{"compound": "LaYPtGe", "space_group": "Amm2", "method": "optB88-vdW", "remark": "doubtful: it includes the strain energy of another functional's geometry", "formation enthalpy [eV/atom]": -1.05}
{"compound": "Mg2Sc3Cu", "space_group": "P4/mmm", "method": "MACE-MPA-0 (machine-learned potential)", "formation enthalpy [eV/atom]": -0.10}
{"compound": "TiTaW2", "space_group": "Pmmm", "method": "r2SCAN", "formation enthalpy [eV/atom]": 0.00}
{"compound": "NbMo2Al", "space_group": "Ama2", "method": "rev-vdW-DF2", "remark": "doubtful: it includes the strain energy of another functional's geometry", "formation enthalpy [eV/atom]": -0.22}
{"compound": "ZnHfPtPd", "space_group": "F-43m", "method": "r2SCAN", "formation enthalpy [eV/atom]": -0.84}
{"compound": "nickel(II) selenide", "space_group": "Fm-3m", "method": "LDA", "formation enthalpy [eV/atom]": -0.12, "experiment": "NiSe (phase not stated): formation enthalpy -74.893 kJ/mol"}
{"compound": "IrCu3", "space_group": "Pmm2", "method": "PET-MAD-S 1.6 (machine-learned potential)", "formation enthalpy [eV/atom]": 0.08}
{"compound": "AlSnO3", "space_group": "P-31m", "method": "vdW-DF-cx", "remark": "doubtful: it includes the strain energy of another functional's geometry", "formation enthalpy [eV/atom]": -2.36}